Computed values

Task: estimate the DD-PBE0 on HSE06 geometries result for a lithium–sulfur defect pair (Li_Zn–S_O) in zincite (ZnO) (charge 0, spin 1/2, about Cs symmetry, nucleus: Zn with 3 O at 1.93 to 1.95 Å and 1 S at 2.30 Å, 2.3 Å from the atom with the most spin) (remark: this charge is never the stable one; the isotropic part lacks core polarization).
Answer: isotropic part of the zinc-67 hyperfine coupling -14.3 MHz and ⁶⁷Zn dipolar hyperfine coupling T (A∥ = a_iso + 2T) 2.20 MHz

Task: estimate the RPBE result for a nitrogen–vacancy defect pair (N_i–v_V) in Al3V (I4/mmm) (tetragonal D0_22-ordered, space group I4/mmm (No. 139)) (remark: not checked against measurements).
Answer: E_f − E_f,min for N sites, Al-rich limit bounded by zero native defect formation energy 0.00 eV, E_f − E_f,min for N sites, V-rich limit bounded by zero native defect formation energy 1.38 eV and formation energy above that of the most favorable N site, for chemical potentials at the middle of their allowed range 0.33 eV

Task: estimate the DD-r2SCAN result for silver in an interstitial position in zinc blende GaAs (lowest-energy configuration for each charge state).
Answer: isotropic elastic dipole in charge state +1 with the Fermi level at the VBM (positive for lattice expansion) 8.3 eV

Q: What does HSE06 on r2SCAN geometries give for the O atom (of those within 4 Å) whose 1s level changes most at an O vacancy holding one H (charge -1; with two electrons trapped on metals) in amorphous phase of In-Ga-Zn-O with 10:1:1 cation stoichiometry (remark: such values missed their lab check; a learned potential made the glass; most sites may ionize in a larger cell; some sites aren't minima in HSE06; some sites include a lasting rearrangement of the glass; most sites are probably less stable than at charge +1)?
A: The mean magnitude of the ¹⁷O quadrupolar coupling constant C_Q over 23 sites is 3.80 MHz, the lowest absolute value of C_Q(¹⁷O) across 23 sites is 0.73 MHz, the greatest magnitude of C_Q = e²qQ/h for ¹⁷O among 23 sites is 6.49 MHz, the ¹⁷O C_Q magnitude std. dev. (1σ, 23 sites) is 1.66 MHz, the mean abs(C_Q) of ¹⁷O bonded to 2 In and 1 Ga (4 sites) is 5.24 MHz and the mean abs(C_Q) of ¹⁷O bonded to 2 In and 1 Zn (4 sites) is 4.61 MHz.